{"formula": "Ga4AlP2As3", "sg": "Imm2", "xc": "evGW0@r2SCAN", "calculated Eg [eV]": 2.02}
{"formula": "trigonal scandium hafnium tantalum oxide (ScHfTaO6)", "sg": "P-31c, no. 163", "case": "-2.25% biaxial strain in the (0001) plane, other dimensions held", "xc": "ωB97X", "calculated Eg [eV]": 10.43}
{"formula": "tetragonal silver indium antimonide (Ag6InSb)", "sg": "I4/mmm, no. 139", "xc": "HISS", "calculated Eg [eV]": 0.00}
{"formula": "tetragonal intermetallic FeCo2Sn", "sg": "P4/mmm, no. 123", "case": "+0.8% biaxial strain in the (001) plane", "xc": "optPBE-vdW", "calculated Eg [eV]": 0.00}
{"formula": "Lu3PbC", "sg": "Pm-3m", "case": "on the lattice of Lu3SnC", "xc": "r2SCAN", "calculated Eg [eV]": 0.00}
{"formula": "Ga5Al3Se5S3", "sg": "P3m1", "case": "at 1.5 GPa", "xc": "HSE06+D3(BJ)", "calculated Eg [eV]": 1.56}
{"formula": "Mo3C2", "sg": "P4/mbm", "xc": "PBEsol", "calculated Eg [eV]": 0.00, "expt.": "Mo3C2 (phase not stated): band gap 0 eV (metallic, no gap)"}
{"formula": "tetragonal intermetallic YAg2Ga2", "sg": "I4/mmm, no. 139", "xc": "WC", "calculated Eg [eV]": 0.00}
{"formula": "orthorhombic PbB2O4", "sg": "Cccm, no. 66", "xc": "r2SCAN-L", "calculated Eg [eV]": 2.63}
{"formula": "trigonal rubidium silver chromium iodide (Rb2AgCrI6)", "sg": "P-3m1, no. 164", "xc": "MS1", "calculated Eg [eV]": 1.32}
{"formula": "BiScO3", "sg": "Pcca", "xc": "HSE06", "calculated Eg [eV]": 3.47}
{"formula": "monoclinic Al6GaNAs6", "sg": "Cm, no. 8", "case": "-2.4% uniaxial strain along [100]", "xc": "HSE06", "calculated Eg [eV]": 1.18}
{"formula": "C6H4BrAsO2", "sg": "P1", "case": "at 2 GPa", "xc": "r2SCAN+D3(BJ)", "calculated Eg [eV]": 2.20}
{"formula": "tetragonal intermetallic YFeSn", "sg": "P4/nmm, no. 129", "case": "on the lattice of YFeGe", "xc": "PBEsol+SOC", "calculated Eg [eV]": 0.00}
{"formula": "monoclinic ordered HfS1.5Te0.5", "sg": "C2/m, no. 12", "case": "+1% uniaxial strain along [010]", "xc": "HSE06+D3(BJ)", "calculated Eg [eV]": 0.57}
{"formula": "monoclinic barium aluminum selenide (BaAl4Se7)", "sg": "C2/c, no. 15", "xc": "HSE12s", "calculated Eg [eV]": 2.76}
{"formula": "PbMg2Se3", "sg": "P21/m", "xc": "LDA", "calculated Eg [eV]": 1.21}
{"formula": "rhombohedral Mg2SrP2O8", "sg": "R-3, no. 148", "xc": "HSE06", "calculated Eg [eV]": 7.41}
{"formula": "hexagonal hafnium tungsten aluminum carbide (HfW2AlC2)", "sg": "P6_3/mmc, no. 194", "xc": "LAK", "calculated Eg [eV]": 0.00}
{"formula": "CHN", "sg": "I4mm", "case": "at 2 GPa", "xc": "DD-PBE0", "calculated Eg [eV]": 10.26}
{"formula": "monoclinic ZrCdSi2O7", "sg": "C2, no. 5", "case": "-3% uniaxial strain along [100]", "xc": "HSE06", "calculated Eg [eV]": 5.58}
{"formula": "tetragonal magnesium ruthenium cobalt carbide (MgRuCo2C)", "sg": "P4/mmm, no. 123", "case": "+3% biaxial strain in the (001) plane", "xc": "LDA", "calculated Eg [eV]": 0.00}
{"formula": "orthorhombic GeBi2S2Te2", "sg": "Pmm2, no. 25", "case": "at 0.5 GPa", "xc": "r2SCAN", "calculated Eg [eV]": 0.00}
{"formula": "tetragonal iron indium nitride (Fe7InN2)", "sg": "P4/mmm, no. 123", "xc": "LDA", "calculated Eg [eV]": 0.00}